r2SCAN+rVV10 run on Cu1 Ga1 S1 Se1 (I2_12_12_1, orthorhombic) finished: energy of formation = -0.6 eV/atom
DFT-r2SCAN run on α-AlF3 (R-3c, rhombohedral) finished: energy of formation = -3.9 eV/atom; vs experiment: formation enthalpy = -1504.1 kJ/mol, or -3.8972 eV/atom (hexagonal, 298 K)
DFT-r2SCAN run on scandium telluride (Sc5Te4) (I4/m, tetragonal), spin-unpolarized finished: energy of formation = -1.1 eV/atom
DFT-r2SCAN run on Rb2AlH4F (P4/mmm) finished: energy of formation = -0.9 eV/atom
DFT-r2SCAN run on FeCo3Ni3 intermetallic (P6_3/m, hexagonal) finished: energy of formation = -0.1 eV/atom
DFT-r2SCAN run on Ag6Al intermetallic (C2/m, monoclinic) finished: energy of formation = 0.0 eV/atom
r2SCAN+U run on mullite-type Bi2Fe4O9 finished: energy of formation = -1.6 eV/atom
DFT-r2SCAN run on yttrium nickel gallium germanide (Y2Ni2Ga7Ge) (Amm2, orthorhombic) finished: energy of formation = -0.5 eV/atom
r2SCAN+rVV10 run on C2 N2 S2 Se1 (Pnma, orthorhombic) finished: energy of formation = 0.4 eV/atom
DFT-r2SCAN run on titanium molybdenum carbide (Ti3MoC4) (R-3m, rhombohedral) finished: energy of formation = -0.8 eV/atom
DFT-r2SCAN run on iron nickel phosphide (FeNi5P) (P4/mmm, tetragonal) finished: energy of formation = -0.3 eV/atom
DFT-r2SCAN run on Sc4MgNi (F-43m) finished: energy of formation = -0.2 eV/atom
r2SCAN+rVV10 run on ordered CuAlSe1.5S0.5 (C2, monoclinic) finished: energy of formation = -0.8 eV/atom
DFT-PBEsol run on magnesium nickel silicide (MgNi3Si2) (P6_3/mmc, hexagonal) finished: energy of formation = -0.5 eV/atom
DFT-r2SCAN run on zirconium niobium phosphide (ZrNbP) (Pnma, orthorhombic) finished: energy of formation = -1.2 eV/atom
DFT-r2SCAN run on B2 C3 Th2 (Pnnm, orthorhombic) finished: energy of formation = -0.5 eV/atom
DFT-r2SCAN run on F5 K1 Te1 (Pbcm, orthorhombic) finished: energy of formation = -2.6 eV/atom
DFT-r2SCAN run on Ra3RuO6 (C2/m) finished: energy of formation = -2.1 eV/atom
DFT-r2SCAN run on Ba2Zr7O16 (R-3) finished: energy of formation = -3.6 eV/atom
r2SCAN+rVV10 run on TmCoI (P-3m1) finished: energy of formation = -0.9 eV/atom
r2SCAN+rVV10 run on Se5 Te1 (C2, monoclinic) finished: energy of formation = 0.0 eV/atom
DFT-r2SCAN run on radium tantalum oxide (Ra4Ta4O11) (P4/mmm, tetragonal) finished: energy of formation = -2.8 eV/atom
DFT-r2SCAN run on LiBC (P63/mmc) finished: energy of formation = -0.4 eV/atom
DFT-r2SCAN run on PdCu3Au4 intermetallic (P4/mmm, tetragonal) finished: energy of formation = -0.1 eV/atom